First-principles data

compound & system & functional & remark & ¹¹⁵In quadrupolar coupling constant C_Q [MHz] \\
\hline
amorphous InGaZnO$_{4}$ (a-InGaZnO$_{4}$) & In atom (bonded to 5 O at 2.09 to 2.24 Å), defect-free, quenched sample 1 & HSE06 on r2SCAN geometries & such values missed their lab check, which had only other elements; a learned potential made the glass & 334 \\